At the ωB97X-D3(BJ) level, the gas-phase ligand exchange SiH2I2 + SiH2Cl2 → SiH2ClI + SiH2ClI shows a Si-Cl distance (new bond in the product) of 2.04 Å, a Si-Cl Mayer bond order (new bond in the product) of 1.18, a Si-I distance (new bond in the product) of 2.41 Å, a Si-I Mayer bond order (new bond in the product) of 1.18 and a Hirshfeld charge on the Si in the product of 0.30 e.
At the r²SCAN+rVV10 level, a free-standing (111) slab of polar orthorhombic (Pca21) Hf0.5Zr0.5O2 with 5 cation layers (1 H2O adsorbed for every 45 Å² of each face, alternately stacked Hf and Zr planes, polar direction parallel to c) (remark: the same calculation in HSE06 missed its lab check; sensitive to the arrangement of H; the k-mesh can miss a band edge) shows an ionisation energy (from the bulk band edge, polarization's positive face) of 6.41 eV and an ionisation energy (from the bulk band edge, polarization's negative face) of 8.15 eV.
According to r²SCAN+rVV10, zinc blende AlN co-doped with 16.7% Ca and 16.7% Zr on the cation sites (0 GPa, Al32Ca8Zr8N48 quasirandom supercell, single configuration) has a mean Bader charge of Al of 2.48 e, a mean Bader charge of Zr of 2.25 e, a mean Bader charge of Ca of 1.43 e and a mean Bader charge of N of -2.27 e.
At the r²SCAN ΔSCF on r²SCAN+rVV10 geometries level, a surface Si atom (bonded to H and 2 Si, and to O of the adsorbate; 0.1 Å above the adsorbate-free surface's top heavy atom) beside reacted acetic acid (inserted into a surface Si-Si bond) on (2×1)-reconstructed Si(100) surface with each dimer atom capped by one H (at a coverage of 0.85/nm²) (remark: other products may be lower) shows a core-level Si 2p3/2 binding energy (from the vacuum level of the adsorbate-free surface, calibrated to one measured line) of 105.00 eV, a core-level Si 2p3/2 binding-energy shift (relative to the substrate's own line) of 1.15 eV, an initial-state part of the Si 2p3/2 shift (relative to the substrate's own line) of 0.52 eV and a final-state (screening) part of the Si 2p3/2 shift (relative to the substrate's own line) of 0.63 eV.
At the r²SCAN-D4//PBE0-D3(BJ) level, the gas-phase reaction Al(NEt2)3 + NH3 → Al(NH2)(NEt2)2 + HNEt2 (remark: not checked against measurements) shows a reaction enthalpy at 298 K of -6.6 kJ/mol.
At the transition-state theory on HSE06-D3(BJ)//r²SCAN+rVV10 level, the reaction O-H* + Hf(MeCp)2Me2 → O-Hf(MeCp)Me2* + MeCpH (Hf(MeCp)2Me2 = dimethylbis(methylcyclopentadienyl)hafnium) on β-Si3N4(0001) with surface group densities of 6.0 nm⁻² (OH) and 6.0 nm⁻² (NH) (cell footprint 1.50 nm², gas pressure set to 10 Pa) (remark: r2SCAN+rVV10 missed its lab check on sticking probabilities; a lower path may exist; the slab has a lower form; with estimated vibrations) shows a log10 of the rate constant of the reaction from the adsorbed state in s⁻¹ (250 °C) of -4.3.
At the RPBE//rev-vdW-DF2 level, NO-covered Ru(10-15) (simulation cell of 1.35 nm² in the surface plane) shows a mean adsorption energy per adsorbate (negative if bound) (0.7 per nm²) of -2.26 eV, a mean adsorption energy per adsorbate (negative if bound) (3.0 per nm²) of -2.33 eV, a mean adsorption energy per adsorbate (negative if bound) (4.4 per nm²) of -2.30 eV, a mean adsorption energy per adsorbate (negative if bound) (5.9 per nm²) of -2.35 eV, a mean adsorption energy per adsorbate (negative if bound) (7.4 per nm²) of -2.20 eV and a mean adsorption energy per adsorbate (negative if bound) (8.9 per nm²) of -2.14 eV.
According to r²SCAN, a P_N-N_i pair in wurtzite GaN (No. 186) (most favourable atomic arrangement for each defect charge) (remark: not checked against measurements) has a transition level above valence band (0/-1) of 2.31 eV, a pressure coefficient of the transition level's height above the valence band (0/-1) of 5 meV/GPa and a pressure coefficient of the transition level's depth below the conduction band (0/-1) of 30 meV/GPa.
At the B2GP-PLYP-D3(BJ)//ωB97X-D3(BJ) level, the gas-phase dissociative electron attachment e⁻ + InMe2(acac) → InMe(acac)⁻ + CH3 (acac: acetylacetonato) (remark: not checked against measurements) shows a thermochemical threshold energy at 0 K of 1.21 eV.
At the HSE06 on r²SCAN geometries level, In2O3:W (Ia-3, 6.25% of In sites, [W] = 1.9×10²¹ cm⁻³) (neutral dopant in a periodic supercell, site coordinated by 6 O, undoped r2SCAN lattice parameters, site symmetry 2, without SOC) (remark: this method missed its lab check; another form is close in energy, and other methods may prefer it) shows a rise of the absorption edge (undoped host with as many electrons in rigid bands) of 1.735 eV, an optical effective mass (undoped host with as many electrons in rigid bands) of 0.440 m_e and a unscreened plasma energy (undoped host with as many electrons in rigid bands) of 2.45 eV.
At the rev-vdW-DF2 level, the reaction Mo(N(CH3)2)3(NH)* + H* → Mo(N(CH3)2)2(NH)* + HN(CH3)2* on Mo/N-terminated β-Mo2N(001) (remark: this method missed its lab check; the saddle is only one stage's, and another may be higher; DFT didn't follow the whole path) shows an activation barrier from the separately adsorbed reactants of 1.32 eV.
According to r²SCAN, a Zn atom (neighbours O at 1.93, 1.95, 2.01 and 2.19 Å; nearest metal Zn at 2.70 Å; 2.62 Å from the defect) at interstitial H (charge 0; as H on metal; nearest metals Zn at 1.8 Å, Zn at 2.0 Å, In at 2.4 Å, Zn at 2.6 Å and In at 3.0 Å) in amorphous In-Ga-Zn oxide (In:Ga:Zn = 1:1:4) (remark: a learned potential made the glass; the structure isn't a minimum in HSE06; this form is never the stable one in HSE06) has a net s spin on the atom (in its PAW sphere) of -0.003 electrons, a net p spin on the atom (in its PAW sphere) of -0.003 electrons and a net d spin on the atom (in its PAW sphere) of 0.002 electrons.